Computed values

Ir-site Be in amorphous Ir₄₅Ta₅₅, mean of the per-site values / RPBE on r2SCAN geometries (remark: not checked against measurements; a learned potential made the glass; only 2 sites gave a value; sites were chosen for an easy hop of the host's atom) / impurity–vacancy binding energy with a neighboring V_Ir (positive values mean attraction): -0.10 eV / migration barrier into a neighboring Ir vacancy: 1.22 eV
Ir-site Re in amorphous Ir₄₅Ta₅₅, mean of the per-site values / PBEsol on r2SCAN geometries (remark: not checked against measurements; a learned potential made the glass; only 2 sites gave a value; sites were chosen for an easy hop of the host's atom) / impurity–vacancy binding energy with a neighboring V_Ir (positive values mean attraction): -0.05 eV / migration barrier into a neighboring Ir vacancy: 1.09 eV